DFT results

* monoclinic hafnium dioxide (space group P2₁/c), S(O)-Cuᵢ pair, charge +1, on the O site with 3 Hf at 2.04 to 2.14 Å, atom: Hf with 6 O at 2.06 to 2.31 Å, 1 S at 2.43 Å and 1 Cu at 2.66 Å, 2.4 Å from the defect: PBEsol ΔSCF on r²SCAN geometries (remark: such values missed their lab check, which had only other elements; the frozen core may make Hf's shifts 10 to 20% too large) core-level Hf 4f binding-energy shift (relative to the perfect crystal) -0.09 eV
* sapphire (aluminium oxide), Ca(Al)-Hf(Al) pair, charge 0, atom: Hf with 6 O at 2.01 to 2.06 Å, part of the defect: HSE06 ΔSCF on r²SCAN geometries (remark: such values missed their lab check, which had only other elements; the frozen core may make Hf's shifts 10 to 20% too large) core-level Hf 4f binding-energy shift (relative to Hf on Al's site at charge +1) -0.68 eV
* HfO₂ on (0001)-oriented GaN, Hf atom (bonded to 5 O at 1.90 to 2.23 Å and 1 Ga at 2.96 Å; 1.9 Å from the defect's centre; 1.9 Å into the amorphous HfO2 from the interface at the Ga face (0001) of GaN) at an O vacancy (charge 0; 2.5 Å into the amorphous HfO2 from the interface at the Ga face (0001) of GaN) in a stack: HSE06 ΔSCF (remark: atoms' shifts narrowly missed their lab check; one small model of the interface; atoms move off their sites; the frozen core made Hf's shifts 21% too large in test molecules) core-level Hf 4f binding-energy shift (relative to the mean line inside the amorphous HfO2 without the defect) -0.43 eV
* amorphous Al₂O₃ with an amorphous HfO₂ overlayer, Hf atom (bonded to 1 H at 1.90 Å and 7 O at 2.00 to 2.73 Å; bonded to the added H; 1.1 Å into the amorphous HfO2 from the interface) at interstitial H (charge -1; 0.2 Å into the amorphous HfO2 from the interface) in a stack: r²SCAN ΔSCF on HSE06 geometries (remark: atoms' shifts narrowly missed their lab check; one small model of the interface; includes a wider rearrangement of the stack; the frozen core made Hf's shifts 21% too large in test molecules) core-level Hf 4f binding-energy shift (relative to the same atom without the defect) -0.61 eV
* HfO₂/SiO₂ bilayer on (110) silicon, Hf atom (bonded to 6 O at 1.97 to 2.53 Å; 1.9 Å from the defect's centre; 1.1 Å into the amorphous HfO2 from the SiO2/HfO2 interface nearest the channel's upper face) at an O vacancy (charge 0; 0.9 Å into the amorphous HfO2 from the SiO2/HfO2 interface nearest the channel's upper face) in a stack: PBEsol ΔSCF on HSE06 geometries (remark: atoms' shifts narrowly missed their lab check; one small model of the interface; without the defect, a final state kept from drawing electrons into an empty level; a final state kept from drawing electrons into an empty level; the frozen core made Hf's shifts 21% too large in test molecules) core-level Hf 4f binding-energy shift (relative to the same atom without the defect) -0.37 eV, initial-state part of the Hf 4f shift (relative to the same atom without the defect) 0.01 eV, final-state (screening) part of the Hf 4f shift (relative to the same atom without the defect) -0.38 eV
* interface model of monoclinic HfO₂(001) on a-SiO₂, Hf atom (bonded to 5 O at 1.97 to 2.29 Å; 1.9 Å from the defect's centre; 1.1 Å into the monoclinic HfO2 from the interface) at an O vacancy (charge +1; spin moment 1 μB; 0.7 Å into the monoclinic HfO2 from the interface) in a stack: HSE06 ΔSCF (remark: atoms' shifts narrowly missed their lab check; one small model of the interface; the mean of any spin-split line; the frozen core made Hf's shifts 21% too large in test molecules) core-level Hf 4f binding-energy shift (relative to the same atom without the defect) 0.24 eV
* amorphous HfO2 on monolayer WS2, Hf atom (bonded to 6 O at 2.02 to 2.46 Å; 2.1 Å from the defect's centre; 2.0 Å into the amorphous HfO2 from the interface) at an O dangling bond (backed by one Hf) (charge -1; 2.0 Å into the amorphous HfO2 from the interface) in a stack: HSE06 ΔSCF on HSE06+D3(BJ) geometries (remark: atoms' shifts narrowly missed their lab check; one small model of the interface; the frozen core made Hf's shifts 21% too large in test molecules) core-level Hf 4f binding-energy shift (relative to the mean line inside the amorphous HfO2 without the defect) -0.41 eV
* monoclinic HfO₂(010) slab contacted on both sides by TiN(001), with a surplus of 3.7 O atoms nm⁻², Hf atom (bonded to 5 O at 1.94 to 2.25 Å and 1 H at 2.21 Å; bonded to the added H; 3.0 Å into the monoclinic HfO2(010) from the electrode's outer plane) at H on O's site (2.0 Å into the monoclinic HfO2(010) from the electrode's outer plane) in a stack: PBEsol ΔSCF on r²SCAN geometries (remark: atoms' shifts narrowly missed their lab check; one small model of the interface; the shift's zero is unsure by a few tenths of an eV; the frozen core made Hf's shifts 21% too large in test molecules) core-level Hf 4f binding-energy shift (relative to the mean line 3 to 5.5 Å from the metal in the monoclinic HfO2(010) without the defect) -0.15 eV, initial-state part of the Hf 4f shift (relative to the mean line 3 to 5.5 Å from the metal in the monoclinic HfO2(010) without the defect) 0.08 eV, final-state (screening) part of the Hf 4f shift (relative to the mean line 3 to 5.5 Å from the metal in the monoclinic HfO2(010) without the defect) -0.23 eV
* monoclinic zirconium oxide, Hf(Zr)-Sc(Zr) pair, charge -1, atom: Hf with 7 O at 2.06 to 2.26 Å, part of the defect: r²SCAN ΔSCF (remark: such values missed their lab check, which had only other elements; the frozen core may make Hf's shifts 10 to 20% too large) core-level Hf 4f binding-energy shift (relative to Hf on Zr's site at charge 0) -0.19 eV, initial-state part of the Hf 4f shift (relative to Hf on Zr's site at charge 0) -0.18 eV, final-state (screening) part of the Hf 4f shift (relative to Hf on Zr's site at charge 0) -0.01 eV
* cubic Y2O3 (space group Ia-3), Ca on Y's site next to Hf on Y's site, charge 0, on the Y site with 6 O at 2.25 to 2.33 Å and the Y site with 6 O at 2.28 Å, atom: Hf with 6 O at 2.05 to 2.21 Å, part of the defect: r²SCAN ΔSCF (remark: such values missed their lab check, which had only other elements; the frozen core may make Hf's shifts 10 to 20% too large) core-level Hf 4f binding-energy shift (relative to Hf on Y's site at charge +1) -0.36 eV, initial-state part of the Hf 4f shift (relative to Hf on Y's site at charge +1) -0.36 eV, final-state (screening) part of the Hf 4f shift (relative to Hf on Y's site at charge +1) 0.00 eV
* Hf₀.₅Zr₀.₅O₂/SiO₂ bilayer on (001) silicon, Hf atom (bonded to 1 H at 1.86 Å and 6 O at 2.00 to 2.52 Å; bonded to the added H; 0.9 Å into the amorphous SiO2 from the SiO2/Hf0.5Zr0.5O2 interface nearest the channel's lower face) at interstitial H (charge -1; 1.8 Å into the amorphous SiO2 from the SiO2/Hf0.5Zr0.5O2 interface nearest the channel's lower face) in a stack: PBEsol ΔSCF on HSE06 geometries (remark: atoms' shifts narrowly missed their lab check; one small model of the interface; a final state kept from drawing electrons into an empty level; the frozen core made Hf's shifts 21% too large in test molecules; includes this model's interface dipole) core-level Hf 4f binding-energy shift (relative to the mean line inside the amorphous Hf0.5Zr0.5O2 without the defect) -0.46 eV, initial-state part of the Hf 4f shift (relative to the mean line inside the amorphous Hf0.5Zr0.5O2 without the defect) -0.65 eV, final-state (screening) part of the Hf 4f shift (relative to the mean line inside the amorphous Hf0.5Zr0.5O2 without the defect) 0.19 eV
* Pt(111)/a-HfO₂/Pt(111), Hf atom (bonded to 5 O at 2.03 to 2.12 Å and 2 Pt at 2.95 to 3.15 Å; 4.2 Å from the defect's centre; 2.7 Å into the amorphous HfO2 from the electrode's outer plane) at H on O's site (1.9 Å into the amorphous HfO2 from the electrode's outer plane) in a stack: LAK ΔSCF on r²SCAN geometries (remark: atoms' shifts narrowly missed their lab check; one small model of the interface; the stack has a lower, rebuilt form; includes a wider rearrangement of the stack; atoms move off their sites; the frozen core made Hf's shifts 21% too large in test molecules) core-level Hf 4f binding-energy shift (relative to the same atom without the defect) 0.24 eV
* orthorhombic-phase (100) Hf₀.₅Zr₀.₅O₂ on top of a-SiO₂, Hf atom (bonded to 6 O at 1.94 to 2.59 Å and 1 Si at 2.96 Å; 2.0 Å from the defect's centre; 1.3 Å into the orthorhombic Hf0.5Zr0.5O2 from the interface) at an O vacancy (charge 0; 0.4 Å into the orthorhombic Hf0.5Zr0.5O2 from the interface) in a stack: r²SCAN ΔSCF on HSE06 geometries (remark: atoms' shifts narrowly missed their lab check; one small model of the interface; the alloy is an ordered stand-in; the frozen core made Hf's shifts 21% too large in test molecules) core-level Hf 4f binding-energy shift (relative to the mean line inside the orthorhombic Hf0.5Zr0.5O2 without the defect) -0.34 eV
* β-trisilicon tetranitride (space group P6₃/m), Hf(Si)-Hf(Si) pair, charge -2, atom: Hf with 5 N at 1.99 to 2.90 Å, part of the defect: HSE06 ΔSCF on r²SCAN geometries (remark: such values missed their lab check, which had only other elements; the frozen core may make Hf's shifts 10 to 20% too large) core-level Hf 4f binding-energy shift (relative to Hf on Si's site at charge 0) -2.10 eV
* hexagonal La2O3 (space group P-3m1), Hf on La's site next to Hf on La's site, charge +2, on the O site with 4 La at 2.37 to 2.45 Å, atom: Hf with 6 O at 2.07 to 2.22 Å, part of the defect: HSE06 ΔSCF on r²SCAN geometries (remark: such values missed their lab check, which had only other elements; the frozen core may make Hf's shifts 10 to 20% too large) core-level Hf 4f binding-energy shift (relative to Hf on La's site at charge +1) 0.10 eV
* amorphous HfO2 on monolayer MoS2, Hf atom (bonded to 7 O at 2.06 to 2.27 Å; 3.0 Å from the defect's centre; 2.9 Å into the amorphous HfO2 from the interface) at interstitial H (charge +1; 5.4 Å into the amorphous HfO2 from the interface) in a stack: HSE06 ΔSCF on HSE06+D3(BJ) geometries (remark: atoms' shifts narrowly missed their lab check; one small model of the interface; the frozen core made Hf's shifts 21% too large in test molecules) core-level Hf 4f binding-energy shift (relative to the mean line inside the amorphous HfO2 without the defect) 0.13 eV
* amorphous In₃GaZn₂O₈ with an amorphous HfO₂ overlayer, Hf atom (bonded to 5 O at 1.90 to 2.12 Å; 2.2 Å from the defect's centre; 1.6 Å into the amorphous HfO2 from the interface) at an O vacancy (charge +2; 0.5 Å into the amorphous In3GaZn2O8 from the interface) in a stack: HSE06 ΔSCF (remark: atoms' shifts narrowly missed their lab check; one small model of the interface; includes a wider rearrangement of the stack; the frozen core made Hf's shifts 21% too large in test molecules) core-level Hf 4f binding-energy shift (relative to the same atom without the defect) 0.59 eV
* a-HfO₂-coated WSe₂ monolayer, Hf atom (bonded to 6 O at 1.97 to 2.29 Å; 3.3 Å from the defect's centre; 3.2 Å into the amorphous HfO2 from the interface) at an O vacancy with added F (charge +1; 0.5 Å into the amorphous HfO2 from the interface) in a stack: HSE06 ΔSCF on HSE06+D3(BJ) geometries (remark: atoms' shifts narrowly missed their lab check; one small model of the interface; includes a wider rearrangement of the stack; atoms move off their sites; the frozen core made Hf's shifts 21% too large in test molecules) core-level Hf 4f binding-energy shift (relative to the same atom without the defect) 0.05 eV